We ran r2SCAN on a Zn atom (bonded to 4 O and 1 H; to 4 O without the defect; 1.78 Å from the defect) at an O vacancy holding one H (charge +1; as H on metal; the missing O was bonded to 4 Zn; nearest metals Zn at 1.7 Å, Zn at 2.0 Å, Zn at 2.2 Å, Zn at 2.7 Å and Zn at 3.2 Å) in amorphous gallium zinc oxide with an atomic Ga:Zn ratio of 1:2 (remark: such values missed their lab check; a learned potential made the glass) and found that its ⁶⁷Zn C_Q is 18.4 MHz and its EFG tensor asymmetry is 0.50.
When a Zn atom (bonded to 5 O at 1.95 to 2.26 Å) in amorphous 1:3:2 indium-gallium-zinc oxide (defect-free, melt-quenched sample 6) is calculated with HSE06 on r²SCAN geometries (remark: such values missed their lab check; a learned potential made the glass), the ⁶⁷Zn C_Q is 20.9 MHz.
When a Zn atom (bonded to 4 O; to 5 O without the defect; 3.58 Å from the defect) at an O vacancy holding two H (charge 0; as two H on metals; the missing O was bonded to 2 In and 1 Zn; nearest metals Zn at 1.8 Å, In at 1.9 Å, In at 2.4 Å, In at 3.1 Å and Zn at 3.6 Å) in amorphous In-Zn oxide (In:Zn = 1:2) is calculated with HSE06 on r²SCAN geometries (remark: such values missed their lab check; a learned potential made the glass), the ⁶⁷Zn C_Q is -18.2 MHz.
We ran r2SCAN on a Zn atom (bonded to 4 O at 1.87 to 1.99 Å) in amorphous 1:3:6 indium-gallium-zinc oxide (defect-free, melt-quenched sample 8) (remark: such values missed their lab check; a learned potential made the glass; the sign means little, as η is near 1) and found that its ⁶⁷Zn C_Q is 20.7 MHz and its EFG tensor asymmetry is 0.94.
We ran r2SCAN on a Zn atom (bonded to 4 O; 2.61 Å from the defect) at an O vacancy holding two H (charge +2; as one H on metal and a hydroxyl; the missing O was bonded to 2 In and 2 Zn; nearest metals Zn at 1.8 Å, In at 2.4 Å, In at 2.4 Å, Zn at 2.8 Å and Zn at 3.6 Å) in amorphous indium zinc oxide with an atomic In:Zn ratio of 1:5 (remark: such values missed their lab check; a learned potential made the glass) and found that its ⁶⁷Zn C_Q is -22.3 MHz and its EFG tensor asymmetry is 0.42.
We ran LAK on r²SCAN geometries on a Zn atom (bonded to 4 O and 1 H; to 4 O without the defect; 1.80 Å from the defect) at two interstitial H from a split H2 (charge 0; as one H on metal and a hydroxyl; the metals nearest to either H are Zn at 1.7 Å, Zn at 1.8 Å, Zn at 2.2 Å, In at 2.6 Å and In at 2.8 Å) in amorphous 2:1:3 indium-gallium-zinc oxide (remark: such values missed their lab check; a learned potential made the glass) and found that its ⁶⁷Zn C_Q is -4.9 MHz.
We ran LAK on r²SCAN geometries on a Zn atom (bonded to 4 O; 3.87 Å from the defect) at an O vacancy (charge +2; the missing O was bonded to 2 Ga and 2 Zn; nearest metals Ga at 2.2 Å, Zn at 2.4 Å, Zn at 2.5 Å, Ga at 2.6 Å and Ga at 3.2 Å) in amorphous gallium zinc oxide with an atomic Ga:Zn ratio of 1:1 (remark: such values missed their lab check; a learned potential made the glass) and found that its ⁶⁷Zn C_Q is 17.6 MHz.
When a Zn atom (bonded to 4 O; 3.68 Å from the defect) at an O vacancy (charge 0; the missing O was bonded to 4 Zn; nearest metals Zn at 1.6 Å, Zn at 1.6 Å, Zn at 1.7 Å, Zn at 2.1 Å and Ga at 3.5 Å) in amorphous In-Ga-Zn oxide (In:Ga:Zn = 5:1:6) is calculated with r2SCAN (remark: such values missed their lab check; a learned potential made the glass), the ⁶⁷Zn C_Q is 22.5 MHz and the EFG tensor asymmetry is 0.18.
We ran r2SCAN on a Zn atom (bonded to 4 O; 2.43 Å from the defect) at an O vacancy with one H 3.8 Å away (charge -1; as H on metal; the missing O was bonded to 1 In, 1 Ga and 2 Zn; the metals nearest to the vacant site are Zn at 1.6 Å, In at 1.6 Å, Zn at 2.1 Å, Zn at 2.4 Å and Ga at 2.9 Å) in amorphous 1:1:4 indium-gallium-zinc oxide (remark: such values missed their lab check; a learned potential made the glass; it may ionize in a larger cell; metals trap two of the electrons, and in HSE06 such forms are almost never as stable as charge +1) and found that its ⁶⁷Zn C_Q is 31.5 MHz and its EFG tensor asymmetry is 0.55.
We ran HSE06 on r²SCAN geometries on a Zn atom (bonded to 4 O at 1.87 to 2.13 Å) in amorphous gallium zinc oxide with an atomic Ga:Zn ratio of 1:5 (defect-free, melt-quenched sample 7) (remark: such values missed their lab check; a learned potential made the glass) and found that its ⁶⁷Zn C_Q is 25.7 MHz.
We ran r2SCAN on a Zn atom (bonded to 4 O; 2.97 Å from the defect) at interstitial H (charge -1; as a hydroxyl; nearest metals Zn at 2.2 Å, Ga at 2.6 Å, Ga at 2.7 Å, Ga at 2.8 Å and Ga at 2.9 Å) in amorphous gallium zinc oxide with an atomic Ga:Zn ratio of 5:1 (remark: such values missed their lab check; a learned potential made the glass; metals trap two of the electrons; includes a lasting rearrangement of the glass) and found that its ⁶⁷Zn C_Q is 15.8 MHz and its EFG tensor asymmetry is 0.01.
When a Zn atom (bonded to 4 O at 1.89 to 2.06 Å) in amorphous 2:1:2 indium-gallium-zinc oxide (defect-free, melt-quenched sample 5) is calculated with HSE06 on r²SCAN geometries (remark: such values missed their lab check; a learned potential made the glass), the ⁶⁷Zn C_Q is -25.7 MHz.
We ran r2SCAN on a Zn atom (bonded to 4 O; to 5 O without the defect; 3.70 Å from the defect) at an O vacancy holding two H (charge 0; as two H on metals; the missing O was bonded to 2 In and 2 Zn; nearest metals In at 2.0 Å, Zn at 2.0 Å, Zn at 2.2 Å, In at 2.7 Å and Ga at 3.3 Å) in a-InGaZnO4 obtained at a quenching rate of 3 K ps⁻¹ (remark: such values missed their lab check; a learned potential made the glass) and found that its ⁶⁷Zn C_Q is 29.7 MHz and its EFG tensor asymmetry is 0.54.
We ran HSE06 on r²SCAN geometries on a Zn atom (bonded to 4 O; 3.54 Å from the defect) at interstitial H (charge +1; as a hydroxyl; nearest metals Zn at 2.3 Å, Ga at 2.4 Å, Ga at 2.9 Å, Zn at 3.0 Å and Ga at 3.1 Å) in amorphous gallium zinc oxide with an atomic Ga:Zn ratio of 2:1 (remark: such values missed their lab check; a learned potential made the glass; includes a lasting rearrangement of the glass) and found that its ⁶⁷Zn C_Q is 38.5 MHz.
We ran LAK on r²SCAN geometries on a Zn atom (bonded to 4 O; to 5 O without the defect; 2.14 Å from the defect) at an O vacancy (charge +2; the missing O was bonded to 2 Ga and 1 Zn; nearest metals Ga at 2.0 Å, Zn at 2.1 Å, Zn at 2.7 Å, Ga at 3.2 Å and Ga at 3.2 Å) in amorphous 2:3:1 indium-gallium-zinc oxide (remark: such values missed their lab check; a learned potential made the glass; includes a lasting rearrangement of the glass) and found that its ⁶⁷Zn C_Q is -12.2 MHz.
We ran r2SCAN on a Zn atom (bonded to 4 O; 2.83 Å from the defect) at an O vacancy (charge +2; the missing O was bonded to 1 In and 2 Zn; nearest metals Zn at 2.2 Å, In at 2.2 Å, Zn at 2.2 Å, Zn at 2.5 Å and Zn at 2.8 Å) in amorphous indium zinc oxide with an atomic In:Zn ratio of 1:3 (remark: such values missed their lab check; a learned potential made the glass) and found that its ⁶⁷Zn C_Q is 14.5 MHz and its EFG tensor asymmetry is 0.48.